compound	symmetry	method	remark	highest optical phonon frequency at Γ [cm⁻¹]
FePt2Hg	P4/mmm	SevenNet-0 (machine-learned potential)	without LO-TO splitting	208
Mo3CrN4	P-6m2	PET-OMat-S (machine-learned potential)	without LO-TO splitting	598
ordered Hf0.75Zr0.25O2	Immm	SevenNet-0 (machine-learned potential)	without LO-TO splitting	734
Fe5Ni	Cmmm	SevenNet-0 (machine-learned potential)	without LO-TO splitting	271
ordered Cd0.2Zn0.8Se0.6Te0.4	R3m	DFT (PBEsol)	without LO-TO splitting	230
ZnSnO3	C2/m	rigid-ion Morse (force field)	without LO-TO splitting	786
BeZn2S3	P3m1	PET-MAD-S 1.6 (machine-learned potential)	without LO-TO splitting	607
Be3ZnS2Te2	R3m	r2SCAN meta-GGA	without LO-TO splitting	598